- SnPb5S5Se [P3m1, #156], +1.2% equibiaxial strain in (0001): AM05 strain energy Es 1.817 meV/atom, average in-plane normal stress (+ tensile, − compressive) 0.950 GPa
- AgTiF6 [P-1, #2], +1.5% equibiaxial strain in (001): MVS largest single-site spin moment (m_max) 0.672 μ_B